## Ag2Cu5Al (I4/mmm), in the Ag2Zn5Al lattice
r2SCAN+SOC results
density of states within about 0.2 eV of the Fermi level: 0.255 states/eV per atom

## CaF2-type platinum dialuminide
DFT (r2SCAN) results
remark: without LO-TO splitting
highest zone-center phonon: 297 cm-1

## KIrS2 (R3m), -1.5% uniaxial strain parallel to [0001]
hybrid DFT (HSE06) results
calculated band gap: 2.30 eV

## Y2CoRu3P4 (C222)
DFT (r2SCAN) results
density of states within about 0.2 eV of the Fermi level: 0.461 states/eV per atom

## KTl2InF4 (Pm)
DFT (r2SCAN) results
formation energy: -2.13 eV/atom

## Cu2CdGeS2Te2 (Fmm2)
DFT (PBEsol) results
shear modulus (Hill average): 23.13 GPa
Young's modulus (Hill average): 61.84 GPa
highest zone-centre vibration of the computed cell: 306.3 cm⁻¹
Poisson's ratio (Hill average): 0.337
longitudinal speed of sound in a polycrystal: 4.095 km/s
transverse speed of sound in a polycrystal: 2.030 km/s

## ordered Mg0.75Cd0.25O (Pmm2), in the Mg3ZnO4 lattice
hybrid DFT (HSE06) results
calculated band gap: 2.62 eV

## dibarium germanate (Ba2GeO4) (I4/mmm), +1% uniaxial strain parallel to [001]
hybrid DFT (HSE06) results
calculated band gap: 4.17 eV

## ordered Hg0.25Cd0.75O (Pmmm), +3% uniaxial strain parallel to [010]
DFT (LDA) results
lowest optical phonon at the zone centre (negative if imaginary): 76.50 cm⁻¹

## In3Al4P4As3 (R3m), pressurized to 4 GPa
hybrid DFT (HSE06) results
remark: without LO-TO splitting
highest zone-center phonon: 480 cm-1

## CaAuAl (P4/nmm)
DFT (r2SCAN) results
volume: 22.1 Å³/atom

## alpha-gallium(III) nitride, +2% equibiaxial strain in (10-10)
Tersoff (force field) results
energy relative to the unstrained cell: 10.26 meV/atom
mean in-plane stress, positive in tension: 7.140 GPa

## ordered Sc0.25Al0.75N (Amm2), +1% equibiaxial strain in (010)
M06-HF results
calculated smallest direct gap: 9.716 eV

## Lu3N2 (P-3m1)
DFT (PBEsol) results
resistivity times mean free path, ρλ (along c): 99.82 10⁻¹⁶ Ω m²

## Ga5As4Sb (Cm)
MACE-MPA-0 (machine-learned potential) results
lowest optical phonon at the zone centre (negative if imaginary): 55.93 cm⁻¹

## In3GaAlP5 (Cm), at 2 GPa
DFT (PBEsol) results
remark: without LO-TO splitting
highest zone-center phonon: 435 cm-1

## β-BaZn2P2
hybrid DFT (HSE06) results
calculated smallest direct gap: 1.032 eV

## periclase (magnesia), +1.6% uniaxial strain parallel to [110]
PET-OMAD-S (machine-learned potential) results
energy relative to the unstrained cell: 2.277 meV/atom
uniaxial stress, positive in tension: 4.810 GPa

## In2Al2N3P (Pmm2)
PET-OMAD-S (machine-learned potential) results
volume: 14.8 Å³/atom

## InSnSb (P3m1), +1.5% uniaxial strain parallel to [0001]
DFT (PBEsol) results
density of states within about 0.2 eV of the Fermi level: 0.394 states/eV per atom
mean Fermi velocity: 9.101 10⁵ m/s

## Ga4AlP2Bi3 (Cm)
DFT (LDA) results
calculated band gap: 0.00 eV

## CsHSe (P2_1/m)
EV93 results
hole mass (harmonic mean over directions): 1.224 m_e

## SnSiC (P-3m1), -3% uniaxial strain parallel to [1-100]
DFT (r2SCAN) results
mean transverse strain: 0.542 %

## MgZnGe2P4 (I-4)
optPBE-vdW results
volume: 21.8 Å³/atom